DFT results

rhombohedral ordered Ga0.5Al0.5As0.5P0.5 (R3m, rhombohedral), at 300 K / r2SCAN / a-axis κph within one 100 nm crystallite: 17 W m⁻¹ K⁻¹ / intragrain lattice thermal conductivity along b for a grain size of 100 nm: 17 W m⁻¹ K⁻¹ / lattice thermal conductivity κL of an individual 100 nm crystallite along the c axis: 15 W m⁻¹ K⁻¹
monoclinic Br2Pd (C2/c, monoclinic) / r2SCAN+rVV10 / RMS atomic displacement (Pd, a axis, 298 K): 0.146 angstrom / rms displacement of Pd along the b axis at 298 K: 0.165 angstrom / rms thermal displacement of Pd atoms parallel to c at 298 K: 0.125 angstrom / RMS atomic displacement (Br, a axis, 298 K): 0.153 angstrom / rms displacement of Br along the b axis at 298 K: 0.189 angstrom / rms thermal displacement of Br atoms parallel to c at 298 K: 0.144 angstrom